Calculated properties

1. HfO2 (Pca21), In on Hf's site, net spin 2 μB at charge +1 and 1 μB at charge 0: DD-r²SCAN (remark: the same atoms are lower as another defect) mass-weighted displacement ΔQ between charge states +1 and 0 3.35 amu^½ Å, largest single-atom relaxation between charge states +1 and 0 0.16 Å
2. alpha-quartz silica (P3_221, #154), Cr in an interstitial position: DFT-r2SCAN (remark: the guest may have taken a host atom's site) Bader charge of the Cr atom in charge state -2 0.83 e